Zr6N5 (C2/m, monoclinic); r2SCAN; superconducting gap variation over the Fermi surface (r2SCAN) 69 %; superconducting coherence length in the clean limit 74 nm; London magnetic penetration depth of the defect-free crystal from r2SCAN 60 nm; r2SCAN product λ⟨ω²⟩ of EPC constant and mean square phonon frequency 914 meV²; α²F-weighted log-average phonon energy from r2SCAN 28.7 meV
BaCd17Pb (R3m); r2SCAN; superconducting gap variation over the Fermi surface (r2SCAN) 19 %; ξ0 (clean limit, r2SCAN) 195 nm; London magnetic penetration depth of the defect-free crystal from r2SCAN 68 nm; r2SCAN product λ⟨ω²⟩ of EPC constant and mean square phonon frequency 43 meV²; α²F-weighted log-average phonon energy from r2SCAN 5.2 meV; defect-free depairing current density jdp 11 MA/cm²
Hf5ScN5 (C2/m, monoclinic); r2SCAN; superconducting gap variation over the Fermi surface (r2SCAN) 44 %; ξ0 (clean limit, r2SCAN) 213 nm; London magnetic penetration depth of the defect-free crystal from r2SCAN 59 nm; r2SCAN product λ⟨ω²⟩ of EPC constant and mean square phonon frequency 670 meV²; α²F-weighted log-average phonon energy from r2SCAN 22.2 meV
MgZn2-type Re2Tm; r2SCAN; superconducting gap variation over the Fermi surface (r2SCAN) 60 %; ξ0 (clean limit, r2SCAN) 98 nm; London magnetic penetration depth of the defect-free crystal from r2SCAN 60 nm; r2SCAN product λ⟨ω²⟩ of EPC constant and mean square phonon frequency 153 meV²; α²F-weighted log-average phonon energy from r2SCAN 13.5 meV; Bc(0 K) 43 mT